DFT results

r2SCAN+rVV10 gives AgPt2Se4 [P2/m] a mass density of 8.77 g/cm3, an E_compound − E_competing phases of 32 meV/atom and a cohesive energy of 4.07 eV per atom.
r2SCAN+rVV10 predicts that Al₂Au₂TeSe₃ [No. 5] has a mass density of 6.75 g/cm3, an E_compound − E_competing phases of 164 meV/atom and a cohesive energy of 3.69 eV per atom.
r2SCAN meta-GGA predicts that Zn₄Fe₃ [No. 176] has a mass density of 7.96 g/cm3, an E_compound − E_competing phases of 33 meV/atom, a cohesive energy of 2.83 eV per atom and a Fermi-level density of states of 0.35 per eV per atom.
r2SCAN meta-GGA predicts that Ta₃SiTe₆ [No. 62] has a mass density of 8.14 g/cm3, an E_compound − E_competing phases of 0 meV/atom, a cohesive energy of 4.66 eV per atom and a Fermi-level density of states of 0.37 per eV per atom.
r2SCAN meta-GGA gives Ga2TeS2 [Cc] a mass density of 4.39 g/cm3, an E_compound − E_competing phases of 76 meV/atom and a cohesive energy of 3.38 eV per atom.
r2SCAN+rVV10 gives As14Te13S8 [R-3] a mass density of 5.41 g/cm3, an E_compound − E_competing phases of 50 meV/atom and a cohesive energy of 2.89 eV per atom.
r2SCAN meta-GGA predicts that CdAg₂SiS₄ [No. 7] has a mass density of 4.51 g/cm3, an E_compound − E_competing phases of -16 meV/atom and a cohesive energy of 3.49 eV per atom.
r2SCAN+rVV10 gives V5B6 [Cmmm] a mass density of 5.61 g/cm3, an E_compound − E_competing phases of 4 meV/atom, a cohesive energy of 6.58 eV per atom and a Fermi-level density of states of 0.34 per eV per atom.
r2SCAN+U gives CuFeO(PO4) [Pnma] a mass density of 4.40 g/cm3 and an E_compound − E_competing phases of -12 meV/atom.
r2SCAN+rVV10 gives corundum-type indium sulfide a mass density of 4.91 g/cm3, an E_compound − E_competing phases of 9 meV/atom and a cohesive energy of 3.65 eV per atom. Experimentally, In2S3 (I41/amd) has a cohesive energy of 3.45 eV per atom (heats of formation). Experimentally, In2S3 (β, I41/amd) has a density of 4.613 g/cm³ (single crystal).
r2SCAN meta-GGA predicts that Zn₃La₄O₉ [No. 15] has a mass density of 5.55 g/cm3, an E_compound − E_competing phases of 171 meV/atom and a cohesive energy of 5.60 eV per atom.
r2SCAN meta-GGA predicts that RhZr7Ge8O32 [P1] has a mass density of 6.07 g/cm3, an E_compound − E_competing phases of 61 meV/atom and a cohesive energy of 6.05 eV per atom.
r2SCAN+rVV10 predicts that ZrSe₂S [No. 11] has a mass density of 5.13 g/cm3, an E_compound − E_competing phases of -14 meV/atom and a cohesive energy of 4.95 eV per atom.
r2SCAN+rVV10 predicts that BiAg₃Se₂S₂ [No. 5] has a mass density of 6.28 g/cm3, an E_compound − E_competing phases of 147 meV/atom and a cohesive energy of 3.01 eV per atom.
r2SCAN+rVV10 predicts that InCoHf₂ [No. 12] has a mass density of 11.58 g/cm3, an E_compound − E_competing phases of 59 meV/atom, a cohesive energy of 5.55 eV per atom and a Fermi-level density of states of 0.77 per eV per atom.
r2SCAN+rVV10 gives Ce₅Sb₄As [No. 139] a mass density of 6.46 g/cm3, an E_compound − E_competing phases of 24 meV/atom, a cohesive energy of 5.01 eV per atom and a Fermi-level density of states of 0.55 per eV per atom.